First-principles data

compound & symmetry & case & method & result & observed \\
\hline
SnLa2SrO6 & R32, rhombohedral & - & PBE & volumetric mass density 5.291 g/cm³; nearest-neighbor distance averaged over all atoms 2.173 Å; lattice parameter a 6.229 Å; lattice parameter c 16.25 Å; average La-site bond length (6 nearest neighbors) 2.450 Å & - \\
Ta8N5 & Cmmm, orthorhombic & - & PBE & volumetric mass density 15.29 g/cm³; nearest-neighbor distance averaged over all atoms 2.178 Å; lattice parameter a 6.130 Å; unit-cell parameter b 8.778 Å; lattice parameter c 6.124 Å; first-shell ⟨d⟩ at the Ta site 2.184 Å & - \\
Sn2Si5 & Imma, orthorhombic & - & PBE & volumetric mass density 3.792 g/cm³; nearest-neighbor distance averaged over all atoms 2.445 Å; lattice parameter a 3.847 Å; unit-cell parameter b 30.89 Å; lattice parameter c 5.569 Å; average Sn-site bond length (4 nearest neighbors) 2.881 Å & - \\
CdMgSSe & R3m, rhombohedral & - & PBE & volumetric mass density 4.931 g/cm³; nearest-neighbor distance averaged over all atoms 2.713 Å; lattice parameter a 3.892 Å; lattice parameter c 19.08 Å; average Cd-site bond length (6 nearest neighbors) 2.800 Å & - \\
NbFeO2Se2 & P2/m, monoclinic & spins alternating (100) planes & rev-vdW-DF2 & volumetric mass density 5.911 g/cm³; nearest-neighbor distance averaged over all atoms 2.134 Å & - \\
ZnSn2O3 & Immm, orthorhombic & - & PBE & volumetric mass density 6.035 g/cm³; nearest-neighbor distance averaged over all atoms 2.156 Å; lattice parameter a 3.138 Å; unit-cell parameter b 4.340 Å; lattice parameter c 14.17 Å; average Sn-site bond length (6 nearest neighbors) 2.602 Å & - \\
half-Heusler BiPtCe & - & - & PBE & volumetric mass density 11.13 g/cm³; nearest-neighbor distance averaged over all atoms 2.976 Å; lattice parameter a 6.874 Å; average Pt-site bond length (8 nearest neighbors) 2.976 Å & - \\
NbSc & R-3m, rhombohedral & - & PBE & volumetric mass density 5.604 g/cm³; nearest-neighbor distance averaged over all atoms 3.058 Å; lattice parameter a 3.058 Å; lattice parameter c 15.13 Å; average Sc-site bond length (12 nearest neighbors) 3.068 Å & - \\
PtS2 & P-3m1 & - & PBE+D3(BJ) & volumetric mass density 8.311 g/cm³; nearest-neighbor distance averaged over all atoms 2.395 Å; lattice parameter a 3.584 Å; lattice parameter c 4.656 Å; average S-site bond length (3 nearest neighbors) 2.395 Å & density 7.66 g/cm³ (hexagonal, powder), a = 3.543, c = 5.039 Å (Cd(OH)2 type, 293 K, X-ray powder diffraction) \\
phenacite-type germanium nitride & - & - & PBE & volumetric mass density 5.105 g/cm³; nearest-neighbor distance averaged over all atoms 1.854 Å; lattice parameter a 8.128 Å; lattice parameter c 3.114 Å; min. NN distance for Ge 1.852 Å & a = 8.028, c = 3.077 Å (β); Ge3N4 (hexagonal): density 5.25 g/cm³ (powder, 298 K) \\
L10 AgAu & - & - & PBE & volumetric mass density 14.21 g/cm³; nearest-neighbor distance averaged over all atoms 2.909 Å; lattice parameter a 2.909 Å; lattice parameter c 4.209 Å; average Ag-site bond length (12 nearest neighbors) 2.931 Å & - \\
hcp Ni & P63/mmc & - & PBE & volumetric mass density 8.932 g/cm³; nearest-neighbor distance averaged over all atoms 2.485 Å; lattice parameter a 2.485 Å; lattice parameter c 4.080 Å; min. NN distance for Ni 2.485 Å & a = 2.495, c = 4.088 Å (α, hcp, 298 K); Ni (fcc, Fm-3m): density 8.8 g/cm³ (298 K) \\
VTiO4 & I-4m2, tetragonal & - & PBE & volumetric mass density 3.969 g/cm³; nearest-neighbor distance averaged over all atoms 1.929 Å; lattice parameter a 3.771 Å; lattice parameter c 9.577 Å; min. NN distance for V 1.922 Å & - \\
Sn5S4Se & I4/mmm & - & LDA & volumetric mass density 5.620 g/cm³; nearest-neighbor distance averaged over all atoms 2.839 Å; lattice parameter a 4.061 Å; lattice parameter c 28.70 Å; average Sn-site bond length (6 nearest neighbors) 2.871 Å & - \\
AgCd & P-6m2, hexagonal & - & PBEsol & volumetric mass density 10.04 g/cm³; nearest-neighbor distance averaged over all atoms 2.916 Å; lattice parameter a 2.993 Å; lattice parameter c 4.698 Å; average Ag-site bond length (12 nearest neighbors) 2.955 Å & - \\
Hf2SnTe6 & P-3m1 & - & PBE+D3(BJ) & volumetric mass density 7.723 g/cm³; nearest-neighbor distance averaged over all atoms 2.898 Å; lattice parameter a 3.958 Å; lattice parameter c 19.67 Å; average Te-site bond length (3 nearest neighbors) 2.898 Å & - \\